{"compound": "Li2BaAsP", "space_group": "I4mm", "method": "DFT-PBEsol", "c44 [GPa]": 44.36, "isotropic Poisson ratio (VRH)": 0.159, "aggregate compressional wave velocity VP [km s⁻¹]": 4.789, "vt (polycrystal) [km s⁻¹]": 3.050, "ΘD (elastic) [K]": 365.6}
{"compound": "RuTeZr", "space_group": "F-43m", "method": "DFT-PBEsol", "c44 [GPa]": 64.80, "isotropic Poisson ratio (VRH)": 0.312, "aggregate compressional wave velocity VP [km s⁻¹]": 5.326, "vt (polycrystal) [km s⁻¹]": 2.782, "ΘD (elastic) [K]": 339.2}
{"compound": "BIn4P2Sb3", "space_group": "R3m", "method": "DFT-PBEsol", "c44 [GPa]": 21.99, "isotropic Poisson ratio (VRH)": 0.303, "Vickers hardness HV from an empirical formula [GPa]": 3.722, "aggregate compressional wave velocity VP [km s⁻¹]": 4.001, "vt (polycrystal) [km s⁻¹]": 2.128, "ΘD (elastic) [K]": 234.9}
{"compound": "ordered TaTiGe0.5Si0.5", "space_group": "P4mm", "method": "SevenNet-0 (machine-learned potential)", "c44 [GPa]": 54.77, "isotropic Poisson ratio (VRH)": 0.389}
{"compound": "AlCaCl6In", "space_group": "P312", "method": "DFT (LDA)", "c44 [GPa]": 11.29, "largest normal-mode wavenumber at the simulation cell's Brillouin-zone center [1/cm]": 350.6, "isotropic Poisson ratio (VRH)": 0.363, "aggregate compressional wave velocity VP [km s⁻¹]": 3.446, "vt (polycrystal) [km s⁻¹]": 1.597, "ΘD (elastic) [K]": 179.4}
{"compound": "AlLaMgPb2", "space_group": "P3m1", "method": "PET-OMat-S (machine-learned potential)", "c44 [GPa]": 15.18, "isotropic Poisson ratio (VRH)": 0.325, "aggregate compressional wave velocity VP [km s⁻¹]": 3.137, "vt (polycrystal) [km s⁻¹]": 1.597, "ΘD (elastic) [K]": 172.1}
{"compound": "ordered Hg0.25Cd0.75Se0.25Te0.75", "space_group": "P3m1", "method": "PET-OMat-S (machine-learned potential)", "c44 [GPa]": 11.78, "isotropic Poisson ratio (VRH)": 0.329, "aggregate compressional wave velocity VP [km s⁻¹]": 3.006, "vt (polycrystal) [km s⁻¹]": 1.516, "ΘD (elastic) [K]": 155.0}
{"compound": "HgHfCl6", "space_group": "R-3", "method": "PET-OMat-S (machine-learned potential)", "c44 [GPa]": 4.97, "isotropic Poisson ratio (VRH)": 0.339, "aggregate compressional wave velocity VP [km s⁻¹]": 2.251, "vt (polycrystal) [km s⁻¹]": 1.110, "ΘD (elastic) [K]": 123.5}
{"compound": "BaGe2Ir", "space_group": "R-3m", "method": "MACE-MPA-0 (machine-learned potential)", "c44 [GPa]": 35.97, "isotropic Poisson ratio (VRH)": 0.376, "aggregate compressional wave velocity VP [km s⁻¹]": 3.571, "vt (polycrystal) [km s⁻¹]": 1.594, "ΘD (elastic) [K]": 186.5}
{"compound": "Cu3MgNi2", "space_group": "P6/mmm", "method": "EAM (force field)", "c44 [GPa]": 40.81, "isotropic Poisson ratio (VRH)": 0.346, "aggregate compressional wave velocity VP [km s⁻¹]": 5.550, "vt (polycrystal) [km s⁻¹]": 2.691, "ΘD (elastic) [K]": 368.7}
{"compound": "BHfSTi", "space_group": "P-3m1", "method": "MACE-MPA-0 (machine-learned potential)", "c44 [GPa]": 113.6, "isotropic Poisson ratio (VRH)": 0.228, "aggregate compressional wave velocity VP [km s⁻¹]": 6.172, "vt (polycrystal) [km s⁻¹]": 3.663, "ΘD (elastic) [K]": 493.5}
{"compound": "ordered Ta0.5Nb0.5SiAs", "space_group": "P4mm", "method": "PET-OMat-S (machine-learned potential)", "c44 [GPa]": 97.24, "isotropic Poisson ratio (VRH)": 0.235, "aggregate compressional wave velocity VP [km s⁻¹]": 6.022, "vt (polycrystal) [km s⁻¹]": 3.546, "ΘD (elastic) [K]": 460.7}
{"compound": "LiRhNiIn", "space_group": "F-43m", "method": "DFT-PBEsol", "c44 [GPa]": 69.16, "isotropic Poisson ratio (VRH)": 0.348, "aggregate compressional wave velocity VP [km s⁻¹]": 4.727, "vt (polycrystal) [km s⁻¹]": 2.281, "ΘD (elastic) [K]": 318.2}
{"compound": "BiF6K3", "space_group": "R3", "method": "SevenNet-l3i5 (machine-learned potential)", "c44 [GPa]": 13.02, "largest normal-mode wavenumber at the simulation cell's Brillouin-zone center [1/cm]": 419.0, "isotropic Poisson ratio (VRH)": 0.310, "aggregate compressional wave velocity VP [km s⁻¹]": 3.501, "vt (polycrystal) [km s⁻¹]": 1.838, "ΘD (elastic) [K]": 222.2}
{"compound": "MgBe2N2", "space_group": "P-3m1", "method": "PET-OMAD-S (machine-learned potential)", "c44 [GPa]": 161.2, "isotropic Poisson ratio (VRH)": 0.148, "aggregate compressional wave velocity VP [km s⁻¹]": 11.74, "vt (polycrystal) [km s⁻¹]": 7.548, "ΘD (elastic) [K]": 1256}
{"compound": "MoNb2Si2", "space_group": "P4/mbm", "method": "PET-MAD-S 1.6 (machine-learned potential)", "c44 [GPa]": 111.5, "isotropic Poisson ratio (VRH)": 0.265, "aggregate compressional wave velocity VP [km s⁻¹]": 6.620, "vt (polycrystal) [km s⁻¹]": 3.742, "ΘD (elastic) [K]": 498.8}
{"compound": "GaN2Y", "space_group": "P-4m2", "method": "PET-OMAD-S (machine-learned potential)", "c44 [GPa]": 15.97, "isotropic Poisson ratio (VRH)": 0.392, "aggregate compressional wave velocity VP [km s⁻¹]": 5.763, "vt (polycrystal) [km s⁻¹]": 2.433, "ΘD (elastic) [K]": 336.5}
{"compound": "NaPbSb", "space_group": "P63mc", "method": "PET-MAD-S 1.6+D3(BJ) (machine-learned potential)", "c44 [GPa]": 16.83, "isotropic Poisson ratio (VRH)": 0.248, "aggregate compressional wave velocity VP [km s⁻¹]": 2.707, "vt (polycrystal) [km s⁻¹]": 1.567, "ΘD (elastic) [K]": 164.7}
{"compound": "Ti2NbSn", "space_group": "P4/mmm", "method": "PET-OMat-S (machine-learned potential)", "c44 [GPa]": 64.01, "isotropic Poisson ratio (VRH)": 0.305, "aggregate compressional wave velocity VP [km s⁻¹]": 5.204, "vt (polycrystal) [km s⁻¹]": 2.757, "ΘD (elastic) [K]": 347.4}
{"compound": "Al2In", "space_group": "I4/mmm", "method": "PET-OMat-S (machine-learned potential)", "c44 [GPa]": 3.96, "isotropic Poisson ratio (VRH)": 0.405}
{"compound": "BiBr6CsZn", "space_group": "P312", "method": "SevenNet-0 (machine-learned potential)", "c44 [GPa]": 4.43, "isotropic Poisson ratio (VRH)": 0.334, "aggregate compressional wave velocity VP [km s⁻¹]": 2.128, "vt (polycrystal) [km s⁻¹]": 1.063, "ΘD (elastic) [K]": 102.9}
{"compound": "BaPbSe2", "space_group": "R-3m", "method": "PET-OMat-S (machine-learned potential)", "c44 [GPa]": 32.36, "isotropic Poisson ratio (VRH)": 0.273, "aggregate compressional wave velocity VP [km s⁻¹]": 3.351, "vt (polycrystal) [km s⁻¹]": 1.872, "ΘD (elastic) [K]": 192.1}
{"compound": "ordered Sr0.8Ca0.2Te", "space_group": "I4/mmm", "method": "PET-OMat-S (machine-learned potential)", "c44 [GPa]": 15.13, "isotropic Poisson ratio (VRH)": 0.239, "aggregate compressional wave velocity VP [km s⁻¹]": 3.598, "vt (polycrystal) [km s⁻¹]": 2.107, "ΘD (elastic) [K]": 208.6}
{"compound": "AsCa4Sn", "space_group": "P4/mmm", "method": "PET-OMat-S (machine-learned potential)", "c44 [GPa]": 18.22, "isotropic Poisson ratio (VRH)": 0.207, "aggregate compressional wave velocity VP [km s⁻¹]": 4.612, "vt (polycrystal) [km s⁻¹]": 2.803, "ΘD (elastic) [K]": 289.2}
{"compound": "SrNiMnZn", "space_group": "R3m", "method": "MACE-MPA-0 (machine-learned potential)", "c44 [GPa]": 12.75, "isotropic Poisson ratio (VRH)": 0.296, "aggregate compressional wave velocity VP [km s⁻¹]": 4.097, "vt (polycrystal) [km s⁻¹]": 2.207, "ΘD (elastic) [K]": 262.4}
{"compound": "AlCuSnTe4", "space_group": "I-4", "method": "AM05", "c44 [GPa]": 23.33, "isotropic Poisson ratio (VRH)": 0.269, "aggregate compressional wave velocity VP [km s⁻¹]": 3.276, "vt (polycrystal) [km s⁻¹]": 1.841, "ΘD (elastic) [K]": 194.3}
{"compound": "RbAlSe2", "space_group": "R-3m", "method": "PET-OMat-S (machine-learned potential)", "c44 [GPa]": 21.85, "isotropic Poisson ratio (VRH)": 0.267, "aggregate compressional wave velocity VP [km s⁻¹]": 4.038, "vt (polycrystal) [km s⁻¹]": 2.278, "ΘD (elastic) [K]": 255.1}
{"compound": "AlTaTi", "space_group": "P4/nmm", "method": "MACE-MPA-0 (machine-learned potential)", "c44 [GPa]": 62.63, "isotropic Poisson ratio (VRH)": 0.330, "aggregate compressional wave velocity VP [km s⁻¹]": 4.891, "vt (polycrystal) [km s⁻¹]": 2.466, "ΘD (elastic) [K]": 318.5}
{"compound": "Ca3GeO5", "space_group": "P-43m", "method": "BLYP", "c44 [GPa]": 29.42, "isotropic Poisson ratio (VRH)": 0.382, "aggregate compressional wave velocity VP [km s⁻¹]": 6.038, "vt (polycrystal) [km s⁻¹]": 2.640, "ΘD (elastic) [K]": 358.9}
{"compound": "Ba2Cd2Sr", "space_group": "P-3m1", "method": "MACE-MPA-0 (machine-learned potential)", "c44 [GPa]": 11.33, "isotropic Poisson ratio (VRH)": 0.247, "aggregate compressional wave velocity VP [km s⁻¹]": 2.509, "vt (polycrystal) [km s⁻¹]": 1.454, "ΘD (elastic) [K]": 136.7}
{"compound": "HfSiTa", "space_group": "P4/nmm", "method": "PET-OMat-S (machine-learned potential)", "c44 [GPa]": 81.26, "isotropic Poisson ratio (VRH)": 0.328}
{"compound": "AgGaZn5", "space_group": "P4/mmm", "method": "MACE-MPA-0 (machine-learned potential)", "c44 [GPa]": 18.10, "isotropic Poisson ratio (VRH)": 0.381, "aggregate compressional wave velocity VP [km s⁻¹]": 3.356, "vt (polycrystal) [km s⁻¹]": 1.472, "ΘD (elastic) [K]": 192.7}